At the r2SCAN level, a neutral V_O center in rutile (titanium dioxide) (48-atom supercell) (remark: doubtful: the moment doesn't fit the electron count, so bands are partly filled on this k-mesh) shows a net magnetic moment of the simulation cell (spin only) of 1.558 μ_B and a max. atomic spin moment ms of 0.261 μ_B.
According to HSE06, a neutral Te vacancy (next to 3 Bi) in a sheet of Bi3SbSe3Te3 (20-atom cell) (remark: doubtful) has an electron affinity (EA) of 4.61 eV.
At the PBEsol level, the (100) facet of Zn₂SeTe (Pmn2₁) (8.3-Å-thick slab) shows a calculated minimum direct band gap of 2.092 eV. As measured, bulk ZnSe0.5Te0.5 (alloy, F-43m) has a band gap of 2.12 eV.
According to LDA, the (100) facet of OsSb₂ (osmium diantimonide) (Pnnm) (14.9-Å-thick slab) has a surface energy per unit area of 2.27 J/m².